DFT results

- SiO2(101) (α-cristobalite, single SiOH: 4.9 nm⁻²), N atom (in C3H10N, which has no bond to the surface; bonded to 2 H and 2 C; donating 2 H bonds to O) of reacted HNEtMe (turned into C3H10N (with H from the slab, with no bond to the surface)), coverage 0.61 per nm²: PBEsol ΔSCF on r2SCAN+rVV10 geometries (remark: its lab check passed, but had no case like this; other products may be lower) N 1s binding energy (referenced to the vacuum level of the adsorbate-free surface, calibrated to one measured line) 406.84 eV
- bare TiN (100) substrate, N atom (bonded to N and 5 Ti of the surface) of adsorbed atomic N, coverage 0.86 per nm²: r2SCAN ΔSCF on r2SCAN+rVV10 geometries (remark: its lab check passed, but had no case like this; a bond of the surface opens) BE(N 1s) relative to the Fermi edge with single-line experimental calibration 398.35 eV, ΔE_B(N 1s) relative to the substrate line 1.13 eV, initial-state term of ΔE_B(N 1s) relative to the substrate line 1.08 eV, final-state (screening) contribution to the N 1s binding energy shift from the substrate line 0.05 eV
- β-Si3N4(0001) with 6.0 NH2 and 6.0 NH per nm², surface N atom (bonded to H and Si, and to Si of the adsorbate; accepting an H bond from N, donating an H bond to N; level with the adsorbate-free surface's top heavy atom) beside the adsorbed product of the step N-H* + SiPh(OMe)3 → N-SiPh(OMe)2* + MeOH, coverage 0.67 per nm²: HSE06 ΔSCF on r2SCAN+rVV10 geometries (remark: its lab check passed, but had no case like this; the product may have lower forms) N 1s binding energy (referenced to the vacuum level of the adsorbate-free surface, calibrated to one measured line) 401.39 eV, ΔE_B(N 1s) relative to the substrate line 0.96 eV
- Ru(0001) (clean surface), N atom (in C8H20N2Si; bonded to 2 C and Si, and to Ru of the surface) of reacted SiH2(NEt2)2 (split into C8H20N2Si (on Ru) and 2 × H (on Ru)), coverage 0.63 per nm²: RPBE ΔSCF on r2SCAN+rVV10 geometries (remark: its lab check passed, but had no case like this; other products may be lower) BE(N 1s) relative to the Fermi edge with single-line experimental calibration 398.83 eV
- hydroxylated m-HfO2(-111) with terminal and bridging OH coverages of 2.3 and 2.3 nm⁻², N atom (bonded to 2 C) of intact adsorbed 1,2,4-triazole, coverage 0.76 per nm²: PBEsol ΔSCF on r2SCAN+rVV10 geometries (remark: its lab check passed, but had no case like this) N 1s binding energy (referenced to the vacuum level of the adsorbate-free surface, calibrated to one measured line) 404.41 eV